First-principles data

TmMn2Sn2 (I4/mmm) by PET-OMat-S (machine-learned potential) → bulk modulus B 59 GPa
WSe2 (P-6m2), at 4 GPa by r2SCAN → electron effective mass m* 0.48 mₑ
Hf2CoIn (P4/mmm), spin-unpolarized by r2SCAN → electronic density of states near the Fermi level (within about 0.4 eV) 1.001 states/eV per atom
HfZr3TiO10 (R3m) by r2SCAN → harmonic average of the effective mass of holes over crystal directions 0.874 mₑ
Ga3AlN2Sb2 (Pm) by PET-OMat-S (machine-learned potential) → isotropic shear modulus μ (Hill approximation) 29.12 GPa, Hill-averaged Young's modulus 71.83 GPa, Hill-averaged Poisson ratio 0.233, longitudinal wave speed cL in a polycrystal 3.918 km s⁻¹, vt (polycrystal) 2.311 km s⁻¹, θD from elastic constants 284.1 K
C6H14O5 (C2), at 3 GPa by optB88-vdW → electron effective mass m* 2.57 mₑ
Ag4Al3GaTe8 (Cm), ε_[001] = -4.5%, uniaxial by HSE06 (remark: doubtful) → computed band gap 0.3 eV
Ba3SnS4 (P4/mmm) by PET-OMat-S (machine-learned potential) → volume per atom 32 Å^3/atom
AuAgIn2 (P3m1) by r2SCAN → volume per atom 22 Å^3/atom
Heusler MnPd2In, +2% biaxial strain parallel to (001) by r2SCAN → average in-plane stress (σxx + σyy)/2 (tensile > 0) 1.454 GPa
LaRhSi2 (Cmcm), ε = +2% along [010], all other strain components zero by PBEsol → electronic density of states near the Fermi level (within about 0.2 eV) 0.547 states/eV per atom, E_strain 5.020 meV atom⁻¹, axial stress under uniaxial loading (tensile positive) 4.114 GPa
Hg2Zn3S4Se (I-4m2) by HSE06 → computed lowest direct bandgap 1.751 eV
Cs3K3H4F2 (C2) by HSE12s (remark: doubtful) → harmonic average of the effective mass of holes over crystal directions 1.325 mₑ
Sc4Y3Te (Cmmm) by PBEsol → volume per atom 28 Å^3/atom
PbSnSSe (Pmm2) by rVV10 (remark: doubtful) → harmonic average of the effective mass of holes over crystal directions 0.226 mₑ
Nb3W2Mo3 (Immm) by PBEsol → electronic density of states near the Fermi level (within about 0.2 eV) 0.461 states/eV per atom, isotropic shear modulus μ (Hill approximation) 111.5 GPa, Hill-averaged Young's modulus 291.8 GPa, Hill-averaged Poisson ratio 0.308, longitudinal wave speed cL in a polycrystal 5.785 km s⁻¹, vt (polycrystal) 3.047 km s⁻¹
BaPbTi2O6 (Amm2), +2.4% uniaxial strain along [010] by r2SCAN → longest O bond length in the first coordination shell 1.982 angstrom, avg. transverse strain εT -0.276 %
MnS (manganese monosulfide) (P4_2/mnm), pressurized to 10 GPa by PBEsol → maximum local spin moment 2.497 μB; vs experiment: MnS (α, Fm-3m) at ambient pressure: ordered moment = 5 μB (for Mn, low temperature, neutron diffraction)
TiNb3W3Al (R3), ε_[11-20] = +1.5%, uniaxial by PBEsol → volume per atom 16 Å^3/atom
Y2AsSb (P-3m1) by HSE06 (remark: doubtful: it includes the strain energy of another functional's geometry) → enthalpy of formation -1.5 eV per atom
V4WIr5 (P4/mmm) by r2SCAN → enthalpy of formation -0.5 eV per atom
InFeB2O6 (R-3), spins 120° spiral by PBEsol → maximum local spin moment 4.002 μB, energy difference E − E(ferromagnetic start) -44.31 meV per Fe atom
Pb2GeO4 (lead orthogermanate) (I4/mmm) by r2SCAN → absorption edge at α = 10 μm⁻¹ 3.346 eV, optical reflectivity at a wavelength of 589 nm 21.04 %, n at 589 nm 2.695, Im(ñ) at 589 nm 0.000, n at 193 nm 2.661, Im(ñ) at 193 nm 1.640
CePd2Al3In5 (Cm) by HISS → magnetic moment 0.1 μB/atom